Computed values

HSE06 hybrid DFT run on NaLa2AgTe4 (space group P2/m) finished: minimum optical phonon frequency ω_min at the Γ point (imaginary modes negative) = -31.07 cm⁻¹
PET-OMat-S (machine-learned potential) run on HfMo3N4 (space group No. 221) finished: minimum optical phonon frequency ω_min at the Γ point (imaginary modes negative) = -341.5 cm⁻¹
r2SCAN meta-GGA run on YNi2Ga (space group No. 194) finished: bulk resistivity at room temperature = 15.1 uOhm cm
HISS run on Ba2SrCaSe4 (space group No. 10) finished: calculated band-gap energy = 3.12 eV
DFT (PBEsol) run on NiAlGe (space group F-43m), +1.6% uniaxial strain along [110] finished: cell volume per atom = 14.6 Å3/atom
r2SCAN meta-GGA run on Ga2Al4N5P (space group P3m1), +2.25% biaxial strain in the (11-20) plane, other dimensions held finished: average distance from each atom to its closest neighbor = 1.963 Å, shortest N–neighbor distance in the first coordination shell = 1.918 Å, distance from nitrogen to the furthest atom in its first coordination sphere = 2.007 Å
r2SCAN meta-GGA run on HfAuAl (space group F-43m) finished: a = 6.237 Å, D_calc = 11.02 g cm⁻³, average distance from each atom to its closest neighbor = 2.701 Å, minimum Au–neighbor distance d_min = 2.701 Å
DFT (PBEsol) run on RuCuAl2 (space group No. 8), same cell size and shape as NiCuAl2 finished: bulk resistivity at room temperature = 15.7 uOhm cm
DFT-LDA run on Sn3Si4C3 (space group R3m), +2% biaxial strain in the (0001) plane finished: cell volume per atom = 17.4 Å3/atom
r2SCAN meta-GGA run on CdCo3O4 (space group No. 166) (remark: not the ground state; doubtful: the run may have ended in a false, metastable or unconverged electronic or spin state; without LO-TO splitting) finished: highest-frequency Γ mode without LO–TO splitting = 478 cm⁻¹
MACE-MPA-0 (machine-learned potential) run on orthorhombic potassium niobium oxide, biaxially strained by -2.4% in the (001) plane finished: E(ε) − E(0) = 13.81 meV per atom, avg. in-plane stress (+ = tension) = -6.869 GPa
PBEsol+SOC run on Mn2FeNi9 (space group No. 164) finished: calculated band-gap energy = 0.00 eV